| Crystal | Symmetry | Theory | Unscreened Drude plasma energy [eV] | Minimum unscreened plasma energy over polarizations [eV] | Lowest plasmon frequency [eV] | Total solar absorptance of an opaque surface [%] | Luminous transmittance of a 10 nm thick film [%] | Spectral width of the hyperbolic regime [eV] |
|---|---|---|---|---|---|---|---|---|
| InTiHfC | P-3m1, #164 | r²SCAN | 3.84 | 1.78 | 15.03 | 48 | 23 | 0.00 |